Calculated properties

At the PBEsol on HSE06 geometries level, an Au–In defect pair (Au(Si)–In(Si)) in diamond cubic silicon (Fd3̄m, no. 227) (charge -1, spin 1/2, about Cs symmetry, nucleus: Si with 3 Si at 2.32 to 2.35 Å and 1 Au at 2.35 Å, 4.13 Å from the atom with the most spin) shows a net unpaired spin inside the atomic Voronoi polyhedron of 0.015 electrons.